First-principles data

Task: estimate the r²SCAN+D3(BJ) result for a neutral Zr-on-Hf antisite (site 2 of 2) in Hf3Zr2S8Te2 (P-3m1) (45-atom cell).
Answer: density of states within about 0.4 eV of the Fermi level 0.229 states/eV per atom